First-principles data

compound; symmetry; theory; transverse speed of sound in a polycrystal [km/s]; elastic Debye temperature [K]
Fe5CoPd2Pt2; Pmm2; PET-OMat-S (machine-learned potential); 2.138; 300.2